Computed values

Within ωB97X-D3(BJ), gaseous ZrCl2(OMe)⁺ (singlet, cation of: dichloro(methoxo)zirconium) is found to have a stockholder (Hirshfeld) charge on Zr of 1.11 e, a Hirshfeld charge on each Cl atom of -0.07 e and a total Hirshfeld charge of the OCH₃ ligand of 0.03 e. gaseous ZrCl3(OtBu)⁺ (doublet, cation of: (tert-butoxo)trichlorozirconium) was studied in ωB97X-D3(BJ), where its stockholder (Hirshfeld) charge on Zr equals 0.75 e, its Hirshfeld charge on each Cl atom equals -0.11 e, its q$_{Hirshfeld}$(OtBu) equals 0.58 e, its Hirshfeld spin population on the Zr atom equals 0.02, its Hirshfeld spin population ρ$_{spin}$ of each Cl equals 0.02 and its Hirshfeld spin population on the tert-butoxide ligand equals 0.96.